K2ZnGeS4 (P4_2/nnm, #134) | r2SCAN+rVV10 | formation energy from the elements: -1.03 eV/atom
NaC8 (R3m, #160) | r2SCAN+rVV10 | formation energy from the elements: 0.03 eV/atom
GeAsH (P3m1, #156) | HSE06+D3 | formation energy from the elements: 0.10 eV/atom
WB2O6 (C2/c, #15) | DFT (r2SCAN) | formation energy from the elements: -2.40 eV/atom
CsAc(CO3)2 (C2/c, #15) | DFT (r2SCAN) | formation energy from the elements: -2.32 eV/atom
AuTe2Br (Cmcm, #63) | r2SCAN+rVV10 | formation energy from the elements: -0.18 eV/atom
NaSrPd2H4 (P4/mmm, #123) | DFT (r2SCAN) | formation energy from the elements: -0.45 eV/atom
NaSrNi2N2 (P-4m2, #115) | DFT (r2SCAN) | formation energy from the elements: -0.34 eV/atom
Ba3W2O9 (R-3c, #167) | DFT-PBEsol | formation energy from the elements: -2.75 eV/atom
KInS2 (I4/mcm) | HSE06+D3 | formation energy from the elements: -1.13 eV/atom
PbHfO3 (R3c, #161) | DFT (r2SCAN) | formation energy from the elements: -2.76 eV/atom
marcasite-type NiAs2 | DFT (r2SCAN) | formation energy from the elements: -0.28 eV/atom
ScMgZr2 (P4/mmm, #123) | DFT (r2SCAN) | formation energy from the elements: 0.06 eV/atom
ZnInPS (P-42_1m, #113) | hybrid DFT (HSE06) | formation energy from the elements: -0.61 eV/atom
NaTlB2S6 (P1) | r2SCAN+rVV10 | formation energy from the elements: -0.58 eV/atom
BaYbIn4 (P-6m2, #187) | DFT-PBE | formation energy from the elements: -0.44 eV/atom